Simulation summary

Task: estimate the CCSD(T)//ωB97X-D3(BJ) result for the removal of one fluorine atom from an isolated C2F5CN molecule to leave CF2CF2CN (parent molecule: pentafluoropropionitrile) (remark: not checked against measurements).
Answer: bond dissociation energy at 0 K 5.34 eV

Task: estimate the ωB97M-V//ωB97X-D3(BJ) result for vapor-phase CF3OH splitting into neutral CF3 and OH fragments (parent molecule: trifluoromethanol) (remark: not checked against measurements).
Answer: bond dissociation energy at 0 K 4.91 eV